SevenNet-0 (machine-learned potential) run on Ag2Sb2SeS5 (Cm), at 3 GPa (remark: doubtful: it relaxed to a cell whose proportions differ from the given one's by over 8%) finished: mean atomic volume = 23 Å³/atom
HSE06+BSE run on NaLaZr2O6 (C2/c) finished: index of refraction at 589 nm (excitons included) = 1.954
HSE06 run on GeBi2Sb2Se7 (P-3m1) (remark: doubtful: it includes the strain energy of another functional's geometry) finished: ΔHf = -0.3 eV per atom
r²SCAN run on ZrSeTe (I212121) finished: strong optical absorption onset E_onset at 10 μm⁻¹ = 1.936 eV, reflectivity at 589 nm = 30.08 %, refractive index n (λ = 589 nm) = 3.348, extinction coefficient k at 589 nm = 0.497, refractive index n (λ = 193 nm) = 1.532, extinction coefficient k at 193 nm = 1.151
PET-OMat-S (machine-learned potential) run on IrSi (P21/c), +1.2% biaxial strain in the (001) plane finished: E_strained − E_unstrained = 3.911 meV per atom, average in-plane stress (tensile positive) = 3.646 GPa
mBJ run on Sc2InGaO6 (R3), -0.75% uniaxial strain along [11-20] finished: computed Eg^dir = 5.225 eV
r²SCAN run on FeRhPtAu5 (Pmm2) finished: ΔHf = 0.1 eV per atom
r²SCAN run on Ag3Au3O4 (R-3m), +3.6% uniaxial strain along [0001], other dimensions held finished: computed band gap = 0.0 eV